DFT results

We ran ωB97M-V/C-PCM//B3LYP-D4 on H<sub>3</sub>PO<sub>4</sub> attack on the Sb-O bond of Sb(OH)<sub>2</sub>-OSb(OH)<sub>2</sub> in water, Sb(OH)<sub>2</sub>-OSb(OH)<sub>2</sub> being a cluster model of the native oxide of an III-V compound of Sb (3 extra explicit H2O, [etchant] = 1 M, associative alternative to the lowest pathway found) (remark: this method missed its lab check; rough, as a constrained structure stands in for a saddle) and found that its Gibbs energy barrier at 25 °C (largest rise from the reactants or any minimum reached first) is 69.0 kJ/mol.